Simulation summary

When a neutral Ge-on-Sn antisite (next to 2 Ge and 2 Si) in Si5Ge3Sn2 (Imm2) (30-atom cell, from the pure elements) is calculated with HSE06 (remark: doubtful: it includes the strain energy of another functional's geometry), the formation energy is -0.29 eV.
We ran MS-B86bl on a neutral Pt-on-Si antisite (site 2 of 3) in Ca2RuPt3Si4 (P-4m2) (30-atom cell, from the pure elements) (remark: doubtful: it includes the strain energy of another functional's geometry) and found that its formation energy is 0.87 eV.